{"formula": "TlTmSnBr6", "sg": "P312", "xc": "r2SCAN+rVV10 shifted to the HSE06 gap", "refractive index at long wavelengths": 2.04, "electronic permittivity": 4.18, "refractive index at 589 nm": 2.14, "birefringence at long wavelengths": 0.056, "birefringence at 589 nm": 0.067, "Abbe number": 15}
{"formula": "Ca₂GaAl₃", "sg": "Pmm2, no. 25", "xc": "r2SCAN", "shear modulus [GPa]": 35.8, "Young's modulus [GPa]": 84.5, "Poisson ratio": 0.18, "density [g/cm³]": 2.80, "hydrostatic bulk modulus [GPa]": 32.5, "universal anisotropy index": 3.5}
{"formula": "KTlIn₂I₄", "sg": "P2/m, no. 10", "xc": "r2SCAN+rVV10", "field gradient Vzz (K) [×10²¹ V/m²]": -0.058, "field gradient's asymmetry (K)": 0.26, "quadrupole coupling size (K) [MHz]": 0.084, "highest NQR line (K) [MHz]": 0.043, "field gradient Vzz (Tl) [×10²¹ V/m²]": 0.24, "field gradient's asymmetry (Tl)": 0.98}
{"formula": "Ca₂CrH₆", "sg": "Fm-3m, no. 225", "xc": "r2SCAN", "energy of formation [eV per atom]": -0.47}
{"formula": "Cu₂MnInS₄", "sg": "I-42m, no. 121", "xc": "r2SCAN", "magnetisation [T]": 0.29, "spin polarisation at Fermi level [%]": 100}
{"formula": "ZnV₄S₈", "sg": "F-43m, no. 216", "xc": "r2SCAN", "site moments (V) [μB]": 1.38}
{"formula": "Pd₄SnSe₈", "sg": "F-43m, no. 216", "xc": "r2SCAN", "theoretical band gap [eV]": 0.00}
{"formula": "Y2Ir4InSi3", "sg": "P-4m2", "xc": "r2SCAN", "field gradient Vzz (Y) [×10²¹ V/m²]": 5.39, "field gradient's asymmetry (Y)": 0.09, "field gradient Vzz (In) [×10²¹ V/m²]": -6.76, "field gradient's asymmetry (In)": 0.00, "quadrupole coupling size (In) [MHz]": 126, "highest NQR line (In) [MHz]": 21.0}
{"formula": "La4As2O4S5", "sg": "P1", "xc": "r2SCAN shifted to the HSE06 gap", "refractive index at long wavelengths": 2.42, "electronic permittivity": 5.85, "refractive index at 589 nm": 2.57, "birefringence at long wavelengths": 0.176, "birefringence at 589 nm": 0.214, "onset of direct absorption at 1 per μm [eV]": 2.75}
{"formula": "Pb₅Te₄S", "sg": "R-3m, no. 166", "xc": "r2SCAN+rVV10 shifted to the HSE06 gap", "theoretical onset above band gap [eV]": 0.26, "onset of direct absorption at 10 per μm [eV]": 1.69, "direct absorption at 589 nm [per μm]": 54, "efficiency of an ideal solar cell 0.5 μm thick by direct absorption [%]": 25.3}
{"formula": "CdMn₅Cl₁₂", "sg": "C2/m, no. 12", "xc": "r2SCAN+U+rVV10", "energy of formation [eV per atom]": -1.59}
{"formula": "KBa₂CrCl₈", "sg": "P-1, no. 2", "xc": "r2SCAN+U+rVV10", "volume [Å³ per atom]": 27.5}